gas-phase dissociation GaCl2(NEt2) → GaCl2 + NEt2; ωB97M-V//ωB97X-D3(BJ) (remark: not checked against measurements); bond dissociation energy D_0 3.11 eV
non-crystalline InGaZnO4, O atom (bonded to 2 In, 1 Ga and 1 Zn at 1.98 to 2.25 Å), quenched sample no. 4, free of defects; LAK on r²SCAN geometries (remark: such values missed their lab check; a learned potential made the glass; the sign means little, as η is near 1); ¹⁷O quadrupole coupling C_Q (eQV_zz/h) 0.72 MHz